carborundum (SiC) (P6₃mc, #186), C PKA, 4H phase, 192-atom simulation cell at 0 K, primary knock-on atom at one of the nonequivalent lattice sites with 4 silicon neighbours, launched roughly 3° from [101̄0] and 59° from head-on with a bonded atom, its line of flight missing the silicon atom 3.5 Å ahead by 0.7 Å
functional: r2SCAN molecular dynamics
maximum displacement of the primary knock-on atom after a recoil of 32.6 eV: 6.27 Å
maximum displacement of the primary knock-on atom after a recoil of 35.7 eV: 5.34 Å

bare (1̄11) surface of monoclinic HfO₂, C atom (bonded to O and Co) of intact adsorbed CoCp(CO)2, surface concentration Γ = 0.76 nm⁻²
functional: HSE06 ΔSCF on r2SCAN+rVV10 geometries
remark: its lab check passed, but had no case like this; less sure, as electrons probably drifted into a level that the hole pulls down
C 1s core-level binding energy (CLBE, from the surface's pre-adsorption vacuum level, aligned to one measured peak): 291.91 eV

amorphous In-Ga oxide (In:Ga = 1:1), O atom (bonded to 4 In; 3.12 Å from the defect) at an O vacancy with one H 3.2 Å away (charge -1; as H on metal; the missing O was bonded to 1 In and 2 Ga; the metals nearest to the vacant site are In at 1.7 Å, Ga at 1.7 Å, Ga at 2.2 Å, Ga at 2.6 Å and Ga at 3.5 Å)
functional: r2SCAN meta-GGA
remark: not checked against measurements; a learned potential made the glass; metals trap two of the electrons, and in HSE06 such forms are almost never as stable as charge +1; includes a lasting rearrangement of the glass; without the cell's charged background, about 0.2 eV higher per unit of positive charge; with the core hole its sign may differ
initial-state O 1s binding energy relative to the average for oxygen in the defect-free film: 0.23 eV
initial-state oxygen 1s core-electron binding energy minus that of the same atom without the defect: -0.12 eV

GaAl₇N₈ (Cm, #8), Mn in an interstitial position (Mnᵢ), ordered phase of the alloy
functional: HSE06 hybrid DFT
remark: a lower state may be missing; a charge may not be stable; this method missed its lab check on levels
luminescence band width at 300 K for capture of a hole by the defect with charge -1: 0.68 eV